the deprotonation of [Ta(H3SiO4)2(OH)3(H2O)] to [Ta(H3SiO4)2(OH)4]⁻ and H⁺ in aqueous solution (ligand, in any protonation state: silicate) was studied in ωB97M-V/C-PCM//B3LYP-D4 with no outer waters and a literature proton hydration energy (remark: the same calculation in ωB97M-V/SMD missed its lab check), where its −log₁₀ K_a (T = 25 °C) equals 0.9.
the aqueous equilibrium [Co(C10H12N2O8)(H2O)]²⁻ ⇌ [Co(C10H12N2O8)(OH)]³⁻ + H⁺ (ligand, in any protonation state: ethylenediaminetetraacetate) was studied in ωB97M-V/SMD//B3LYP-D4 with no outer waters and a literature proton hydration energy (remark: this method missed its lab check; the method's mean absolute error on like measurements is 4.1 log units), where its −log₁₀ K_a (T = 25 °C) equals 17.1 and its standard Gibbs free energy change for the reaction at 25 °C equals 97.7 kJ mol⁻¹.
the deprotonation of [Hf(C3H2O4)2(H2O)3] to [Hf(C3H2O4)2(OH)(H2O)2]⁻ and H⁺ in aqueous solution (ligand, in any protonation state: malonate) was studied in r²SCAN-D4/SMD//B3LYP-D4 with 12 explicit outer waters (remark: the same calculation in ωB97M-V/SMD missed its lab check; the method's mean absolute error on like measurements is 2.6 log units), where its −log₁₀ K_a (T = 25 °C) equals 3.8.
the aqueous equilibrium [As(H3SiO4)(OH)2] ⇌ [As(H2SiO4)(OH)2]⁻ + H⁺ (ligand, in any protonation state: silicate) was studied in r²SCAN-D4/SMD//B3LYP-D4 with no outer waters and a literature proton hydration energy (remark: the same calculation in ωB97M-V/SMD missed its lab check; the method's mean absolute error on like measurements is 4.0 log units), where its −log₁₀ K_a (T = 25 °C) equals 11.2.